With r2SCAN on HSE06 geometries, we obtain for Y on the Hf site in ferroelectric orthorhombic HfO2 (charge 0, spin 1/2, about C1 symmetry, nucleus: Y with 7 O at 2.15 to 2.43 Å, part of the defect, 4.67 Å from the atom with the most spin) (remark: a lower, rearranged state exists; the defect's images may have set the spin's place; the electron may be partly the host's own) a site spin magnetisation (Voronoi-cell integration) of 0.003 electrons.
With r²SCAN, we obtain for Al on the Sc site neighboring a vacant O site in cubic Sc2O3 (charge state +2, at the Sc site coordinated by 6 O at 2.08–2.16 Å) (remark: such values missed their lab check) an initial-state O 1s core-level binding-energy shift relative to the perfect crystal, averaged over 2 atoms 1.8 Å from the defect center of 0.62 eV, an initial-state O 1s core-level binding energy shift relative to the pristine crystal for an atom 2.3 Å from the defect center of 0.45 eV, an initial-state O 1s core-level binding energy shift relative to the pristine crystal for an atom 2.5 Å from the defect center of 0.36 eV, an initial-state O 1s core-level binding energy shift relative to the pristine crystal for an atom 2.8 Å from the defect center of 0.47 eV, an initial-state O 1s core-level binding energy shift relative to the pristine crystal for an atom 3.1 Å from the defect center of 0.57 eV and an initial-state O 1s core-level binding energy shift relative to the pristine crystal for an atom 3.2 Å from the defect center of 0.76 eV.
Calculations on Al on the Si site neighboring Cl on the C site in 4H-SiC (P6_3mc) (4H, Q = +2, Si–C bonds of 1.88–1.89 Å (4 bonds) at the Si site and 1.89 Å (4 bonds) at the C site) with r²SCAN yield a q_Bader(Si) for one atom 4.4 Å from the defect center of 2.74 e.
With r²SCAN, we obtain for interstitial H near the interface of monoclinic ZrO2(001) on amorphous SiO2 (1.5 Å into the amorphous SiO2 from interface 1, bonded to 1 O at charge +1, bonded to 1 Si at charge -1) (remark: one site in one model; includes a wider rearrangement of the stack; not converged with the cell's size; its depth differs with its charge; the same calculation in HSE06 missed its lab check) an ε(+1/-1) − E_VBM (monoclinic ZrO2) of 3.55 eV.
Calculations on N on the O site in monoclinic ZrO2 (P2_1/c) (oxygen site having 3 zirconium neighbours, mean distance 2.09 Å, excess of spin-up over spin-down worth 0 μB at charge +3 and 1 μB at charge +2, charge +2 relaxed to a metastable form) with DD-r2SCAN (remark: one charge is never the lowest (negative U); the spin is unsure; a lower electronic state was found; one vibration describes it poorly; such values missed their lab check) yield a Huang-Rhys parameter for charge state +3, from the relaxed geometry of charge state +2 of 27, an effective phonon energy ħΩ in charge state +3, along the +3/+2 configuration coordinate of 71 meV, a Huang-Rhys parameter for charge state +2, from the relaxed geometry of charge state +3 of 100 and an effective phonon energy ħΩ in charge state +2, along the +3/+2 configuration coordinate of 35 meV.
With r2SCAN molecular dynamics, we obtain for one impact of a neutral 25 eV H atom on p(2×2)-reconstructed Si(100) (initially bare, buckled dimers) after an uptake of 13.5 F atoms nm⁻² (normal incidence, impact parameters 0.72 Å to F (1.0 Å above the surface) and 1.81 Å to Si (0.2 Å below), slab at 0 K, depth measured from the topmost host atom, positive inward) (remark: one trajectory, not a mean) an Ek(projectile) at t = 0.1 fs of 25.01 eV, an Ek(projectile) at t = 1 fs of 24.98 eV, an Ek(projectile) at t = 2 fs of 24.66 eV, an Ek(projectile) at t = 2.9 fs of 23.70 eV, an Ek(projectile) at t = 3.8 fs of 22.31 eV and an Ek(projectile) at t = 4.8 fs of 23.58 eV.
Calculations on an ordered monolayer of the phosphonic acid C12H24F3O3P (R-PO(OH)2 → RPO3H* + ½ H2, R = 12,12,12-trifluorododecyl) on clean silver (111) surface (coverage 4.63 molecules nm⁻², 1 per surface cell) with BEEF-vdW on rev-vdW-DF2 geometries (remark: not checked against measurements) yield an energy of reaction per attached molecule starting from the unfunctionalised substrate and the gas (negative if downhill) of -1.35 eV and a bare-substrate work function of 4.65 eV.
With r²SCAN, we obtain for Li on the Ga site neighboring Mg on the Ga site in GaN (gallium nitride) (total spin moment of 1 μB in the -2 charge state and 0 μB in the -3 charge state) (remark: the pair isn't bound at some charges; such barriers missed their lab check, and real ones can be far lower) a classical electron capture barrier at charge -2 from the configuration coordinate diagram of 0.02 eV, an Eb (Marcus), electron capture, q = -2 of 0.06 eV and a Marcus-theory energy barrier to hole capture, initial charge -3 of 0.36 eV.
Calculations on the decomposition of chemisorbed or physisorbed Hf(NH2)F to surface-bound Hf(NH)F and H on Hf/N-terminated HfN(100) with RPBE//rev-vdW-DF2 (remark: the barrier may be too low, as DFT didn't follow the whole path) yield an intrinsic activation energy of the surface step, from the adsorbed reactant of 0.89 eV.
Calculations on an O atom (bonded to 1 Ga and 2 Zn at 1.83 to 1.96 Å) in Ga-Zn-O in the amorphous phase (Ga:Zn at. ratio 1:2) (defect-free quenched configuration #3) with r2SCAN with semicore states (remark: such values missed their lab check; a learned potential made the glass) yield a C_Q (e²qQ/h) of ¹⁷O of 4.42 MHz.
With r2SCAN with semicore states, we obtain for an In atom (bonded to 5 O at 2.08 to 2.32 Å) (the lower in coupling of 2 such) in non-crystalline In–Ga–Zn oxide with [In]:[Ga]:[Zn] = 5:1:3 (defect-free quenched configuration #6) (remark: such values missed their lab check, which had only other elements; a learned potential made the glass) a ¹¹⁵In C_Q of 257 MHz.
With HSE, we obtain for Pt on the Ti site in rutile TiO2 (P4_2/mnm) (charge +2, spin 1, about C1 symmetry, nucleus: O with 3 Ti at 1.92 to 1.99 Å, 2.77 Å from the atom with the most spin, mean of 2 alike) an isotropic part of the ¹⁷O hyperfine tensor of -1.16 MHz, a ¹⁷O anisotropic HFCC A_aniso (A∥ = A_iso + 2A_aniso) of -1.55 MHz, a site spin magnetisation (Voronoi-cell integration) of 0.016 electrons and a local p-channel spin population (PAW-sphere projection) of 0.015 electrons.
With r²SCAN, we obtain for vacancy-assisted Au migration in cubic HfC (hafnium carbide) (Fm-3m) (occupying the Hf lattice site, associated with a missing Hf atom) a net atomic charge of Au from Bader analysis, lowest-energy state of -0.26 e, a μ(Au) in the lowest-energy state of 0 μ_B, a ground-state relaxation volume of -4.7 Å3 and a shortest Au–C interatomic distance in the most stable configuration of 2.30 Å.
Calculations on an S vacancy near the interface of a-HfO2 on ML MoS2 (1.5 Å into the 2D MoS2 monolayer from interface 1, 3 Mo nearest neighbours) with HISS (remark: one site in one model; shallow levels aren't counted; a nearby site is lower; a lower state of another sort isn't counted; a broken-symmetry spin state) yield an energetically favored charge state with EF at the top of the valence band of monolayer MoS2 of 1 e and a thermodynamically stable charge state q at EF = Ec of monolayer MoS2 of -2 e.
Calculations on the elementary step CH2CH* → C2H2* + H* on the Si-terminated (210) surface of HfSi (cell with b < c < a) with harmonic transition-state theory on r2SCAN+rVV10//rev-vdW-DF2 (remark: the same calculation in rev-vdW-DF2 missed its lab check on barriers) yield a log10(kf/s⁻¹) at 200 °C of 3.1, a log10(kf/s⁻¹) at 300 °C of 4.8, a log10(kf/s⁻¹) at 400 °C of 6.1 and a log10 of the reverse rate coefficient in s⁻¹ per surface site at 300 °C, for unit coverages of the reacting species of 6.5.
Calculations on the reaction SiHCl3* → SiCl3* + H* on Si-terminated CoSi2(111) precovered with 4.0 (Cp) per nm² (surface cell area 1.49 nm²) with harmonic transition-state theory on RPBE//rev-vdW-DF2 (remark: the layer has a lower arrangement that the search missed; the barrier may be too low, as DFT didn't follow the whole path; may be too fast, as any rise to the separated fragments isn't counted; the reactant is unbound in this method, so this means little) yield a log10(kf/s⁻¹) at 200 °C of -9.0, a log10(kf/s⁻¹) at 300 °C of -5.2 and a log10(kf/s⁻¹) at 400 °C of -2.5.